Computed values

With HISS, we obtain for H at an interstitial site in amorphous In-Zn oxide (In:Zn = 1:2 at. ratio) (156-atom cell, configuration 5, Fermi energy at the conduction band edge, ½H₂ reference) (remark: a learned potential made the glass; not checked against measurements) a formation energy E^f[X^q] of the lowest-energy site, q = +1 of -1.14 eV. Calculations on interstitial H in amorphous Sn-Zn oxide (Sn:Zn = 1:2) (154-atom sample no. 5, Fermi level at the conduction band minimum, against ½H2) with r2SCAN (remark: a learned potential made the glass; not checked against measurements) yield a formation energy E^f[X^q] of the lowest-energy site, q = +1 of -1.21 eV and an E_form at the most stable site (q = -1, hydride only for q = -1) of 0.55 eV. Calculations on interstitial hydrogen in amorphous indium hafnium zinc oxide (In:Hf:Zn = 3:1:2) (145-atom cell, configuration 5, Fermi energy at the conduction band edge, ½H₂ reference) with r2SCAN (remark: a learned potential made the glass; not checked against measurements; includes a lasting rearrangement of the glass) yield a formation energy of a hydroxyl with two nearby trapped electrons at the most stable site in charge state -1 of -0.12 eV. With HISS, we obtain for interstitial H in amorphous Ga-Zn oxide (Ga:Zn = 5:1) (174-atom sample no. 8, Fermi level at the conduction band minimum, against ½H2) (remark: a learned potential made the glass; not checked against measurements) a formation energy E^f[X^q] of the lowest-energy site, q = +1 of 0.12 eV, an E_form at the most stable site (q = -1, hydride only for q = -1) of -0.09 eV and a formation energy of a hydroxyl with two nearby trapped electrons at the most stable site in charge state -1 of -0.17 eV.